First-principles data

r2SCAN run on ordered Sn0.25Si0.75 [#63], (001) in-plane biaxial strain of -3% finished: mean atomic volume = 22.5 Å³ per atom